Simulation summary

* 1 ML H(fcc)/Ru(0001), C atom (in C3H7O; bonded to 3 H and C; one of 2 alike) of reacted acetone (turned into C3H7O (with H from the slab, on Ru)), coverage 0.99 per nm²: r2SCAN ΔSCF on r2SCAN+rVV10 geometries (remark: not checked against measurements; other products may be lower) initial-state part of the C 1s shift (relative to C bonded to 3 H and C in gaseous acetone, after adding the adsorbate-free surface's work function) 0.47 eV
* bare NiAl(110), C atom (bonded to H, N and 2 C; one of 2 alike) of intact adsorbed SiH3(NiPr2), coverage 1.08 per nm²: r2SCAN ΔSCF on r2SCAN+rVV10 geometries (remark: not checked against measurements; partly dissociated, with a bond stretched by over 18%) initial-state part of the C 1s shift (relative to C bonded to H, N and 2 C in gaseous SiH3(NiPr2), after adding the adsorbate-free surface's work function) 0.94 eV
* uncovered (110) face of molybdenum, C atom (in C6H16NSi; bonded to 3 H and C; one of 4 alike) of reacted SiH3(NiPr2) (split into C6H16NSi (on Mo) and H (on Mo)), coverage 0.89 per nm²: r2SCAN ΔSCF on r2SCAN+rVV10 geometries (remark: not checked against measurements; other products may be lower) C 1s BE shift due to initial-state effects (reference: C attached to 3 H and one other C in an isolated SiH3(NiPr2) molecule, after addition of the work function of the surface without adsorbate) 0.62 eV
* clean TiN(100), C atom (bonded to 2 H and 2 C; one of 2 alike) of intact adsorbed tricarbonyl(1,3-cyclohexadiene)ruthenium, coverage 0.86 per nm²: r2SCAN ΔSCF on r2SCAN+rVV10 geometries (remark: not checked against measurements) initial-state part of the C 1s shift (relative to C bonded to 2 H and 2 C in gaseous Ru(chd)(CO)3, after adding the adsorbate-free surface's work function) -0.92 eV
* (2×2)-O_fcc/Ir(111) at θ_O = 0.25, C atom (bonded to 3 H and Si; C-Si 1.86 Å; one of 3 alike) of intact adsorbed SiMe4, coverage 0.98 per nm²: r2SCAN ΔSCF on r2SCAN+rVV10 geometries (remark: not checked against measurements) initial-state part of the C 1s shift (relative to C bonded to 3 H and Si in gaseous SiMe4, after adding the adsorbate-free surface's work function) 0.86 eV
* amorphous Si3N4 with 4.3 NH2 and 4.3 NH per nm², C atom (bonded to H, N and C; one of 2 alike) of intact adsorbed pyridine, coverage 0.86 per nm²: r2SCAN ΔSCF on r2SCAN+rVV10 geometries (remark: not checked against measurements; one small patch, and a learned potential made the glass; the surface is metastable, as it has a lower form) initial-state part of the C 1s shift (relative to C bonded to H, N and C in gaseous pyridine) 0.24 eV
* α-cristobalite SiO2 (101) with silanol number α_OH = 4.9 nm⁻² (single silanols), C atom (in a molecule with no bond to the surface; bonded to H, O and C) of intact adsorbed MeCHO, coverage 0.61 per nm²: r2SCAN ΔSCF on r2SCAN+rVV10 geometries (remark: not checked against measurements; at best metastable, as a reacted form is lower) initial-state part of the C 1s shift (relative to C bonded to H, O and C in gaseous MeCHO) 1.34 eV
* OH-terminated m-HfO2(-111) (terminal OH: 2.3 nm⁻², bridging OH: 2.3 nm⁻²), C atom (in C3H5O2; bonded to 2 O and C) of reacted EtCOOH (split into C3H5O2 (on Hf) and H (on O)), coverage 0.76 per nm²: r2SCAN ΔSCF on r2SCAN+rVV10 geometries (remark: not checked against measurements; other products may be lower) initial-state part of the C 1s shift (relative to C bonded to 2 O and C in gaseous EtCOOH) 0.67 eV
* bare α-Al2O3 (0001) substrate, C atom (in C2F3O2; bonded to 3 F and C) of reacted CF3COOH (split into C2F3O2 (on Al) and H (on O)), coverage 0.73 per nm²: r2SCAN ΔSCF on r2SCAN+rVV10 geometries (remark: not checked against measurements; other products may be lower) C 1s chemical shift in the initial-state approximation, referenced to carbon bonded to 3 F and one C in the free CF3COOH molecule 0.19 eV
* Si(100)-(2×1), with one NH2 and one H on each dimer, and every NH2 on the same side of the row, C atom (in CO; bonded to O, and to N and Si of the surface) of reacted CO (turned into CH2NO (with NH2 from the slab, on Si)), coverage 0.85 per nm²: r2SCAN ΔSCF on r2SCAN+rVV10 geometries (remark: not checked against measurements; other products may be lower) initial-state contribution to the C 1s core-level shift relative to C bonded to O in gas-phase CO -0.62 eV
* monoclinic ZrO2 (space group P21/c), C on O's site next to interstitial H, charge -1, on the O site with 4 Zr at 2.15 to 2.27 Å, atom: C with 1 H at 1.10 Å, 4 Zr at 2.19 to 2.26 Å and 5 O at 2.67 to 2.80 Å, part of the defect: r2SCAN ΔSCF (remark: such values missed their lab check) C 1s initial-state CLS vs. C_i (q = +4) -9.59 eV
* hydroxylated hexagonal La2O3(0001), with 10.0 OH per nm², C atom (in C3H9Si; bonded to 3 H and Si; one of 3 alike) of the adsorbed product of the step O-H* + SiMe3(NMe2) → O-SiMe3* + HNMe2, coverage 0.83 per nm²: r2SCAN ΔSCF on r2SCAN+rVV10 geometries (remark: not checked against measurements; one of several forms of this termination; the surface is metastable, as it has a lower form; the product may have lower forms) C 1s core-level shift in the initial-state approximation, referenced to C bonded to 3 H and Si in gaseous Me3SiNMe2 -0.44 eV